(benzene)(1,3-cyclohexadiene)ruthenium adsorbed on amorphous SiO2 with 4.1 OH per nm² (coverage 0.69 per nm², intact) was studied in r²SCAN+rVV10 (remark: one small patch, and a learned potential made the glass; the surface is metastable, as it has a lower form), where its distortion energy of the surface on adsorption equals 0.14 eV, its E_def(adsorbate) equals 0.10 eV, its adsorbate-surface interaction energy E_int at the adsorbed geometry equals -1.30 eV and its nonlocal dispersion contribution to the adsorption energy equals -0.53 eV.

WCl5 at the mono-H-terminated Si(111) surface, one H per topmost Si (coverage 0.87 per nm², intact) was studied in r²SCAN+rVV10, where its distortion energy of the surface on adsorption equals 0.06 eV, its E_def(adsorbate) equals 0.27 eV, its adsorbate-surface interaction energy E_int at the adsorbed geometry equals -0.72 eV, its nonlocal dispersion contribution to the adsorption energy equals -0.39 eV, its zero-point vibrational energy difference upon adsorption equals 0.02 eV and its highest harmonic ν̃ of the adsorbate equals 403 cm-1.

Within r²SCAN+rVV10, atomic O adsorbed on amorphous Al2O3 with 7.2 F per nm² (coverage 0.90 per nm²) (remark: one small patch, and a learned potential made the glass; the surface is metastable, as it has a lower form; a bond of the surface opens) is found to have a distortion energy of the surface on adsorption of 1.50 eV, an adsorbate-surface interaction energy E_int at the adsorbed geometry of -3.66 eV, a nonlocal dispersion contribution to the adsorption energy of -0.09 eV, a zero-point vibrational energy difference upon adsorption of 0.09 eV and a highest harmonic ν̃ of the adsorbate of 943 cm-1.